- the reaction CHCHC* → CCHC* + H* on Rh(111) precovered with 4.0 C per nm², 1.01 nm² cell: r²SCAN+rVV10//rev-vdW-DF2 (remark: not checked against measurements; the layer rearranges into a higher form than its reference, and a lower one may exist; the slab's lower magnetic state isn't used) ΔE of reaction with adsorbates at infinite separation 0.26 eV
- elementary step AlH(N(CH3)3)* → Al(N(CH3)3)* + H* over Co(0001): RPBE//rev-vdW-DF2 (remark: this method puts whole depositions too far uphill) ΔE of reaction with adsorbates at infinite separation -0.23 eV
- hydroxylated hexagonal La2O3(0001), with 10.0 OH per nm², etch step *La + *OH + HBr(g) → *La-Br + H2O(g) (HBr turning OH into H2O), 1.20 nm² cell: r²SCAN+rVV10 (remark: not checked against measurements; the surface has many forms, and lower ones may exist; the surface is metastable, as it has a lower form) E_rxn, isolated reactants to isolated products -1.30 eV, ΔE (separated reactants → separated products, best site) -1.53 eV, final-state energy before desorption, relative to the separated reactants -1.67 eV
- surface reaction CH3CH2CH_ads → CH3CH2C_ads + H_ads on single-crystal Ru(0001): rev-vdW-DF2 (remark: not checked against measurements) ΔE of reaction with adsorbates at infinite separation -0.72 eV